First-principles data

With r2SCAN meta-GGA, we obtain for Ba3Fe8As8 (P4/mmm) a formation energy of -0.54 eV per atom.
Calculations on Sr₂Fe₂O₅ (Fmmm) with r2SCAN+U yield a largest atomic moment of 3.87 μB, a magnetisation of 0.00 T and a lead of parallel spins over the best other order of -185 meV per magnetic atom. Experimentally, Sr2Fe2O5 (Pnma) has an ordered moment of 4.5 μB (for Fe, 77 K).
With a fit to the RPA's screening (on r2SCAN's bands), we obtain for Pb₂P₂Se₆ (P2₁/c) an inverse range of the screening of 1.19 Å⁻¹.
Calculations on Si₄H₉Cl₅ (P1) with r2SCAN+D4 yield a formation energy of -0.43 eV per atom.